Simulation summary

compound; system; theory; remark; result
P-4m2 phase of InAlP2 with tin substituted for 3.12% of its indium atoms (3.4×10²⁰ dopants per cm³); periodically doped ordered alloy, neutral impurities, r2SCAN cell parameters from before doping; r2SCAN meta-GGA; not checked against measurements; "mean linear eigenstrain of the cell 0.020 %; lattice strain Δc/c₀ at zero stress 0.153 %; strain normal to the c axis if the cell were allowed to relax -0.046 %; linear lattice strain per unit dopant concentration 0.60 Å³; calculated band gap change due to dopant-induced lattice strain alone -0.006 eV"
alpha-aluminium oxide; defect pair of an interstitial Cu atom and O-site N (Cu_{i}–N_{O}), charge +3, spin 3/2, about C1 symmetry, nucleus: O with 4 Al at 1.89 to 2.17 Å and 1 Cu at 1.93 Å, 2.75 Å from the atom with the most spin; DD-PBE0 on HSE06 geometries; -; "isotropic part of the ¹⁷O hyperfine tensor -15.5 MHz; anisotropic ¹⁷O hyperfine coupling constant b (A∥ = a + 2b) -8.86 MHz; Voronoi spin population of the atom 0.147 electrons"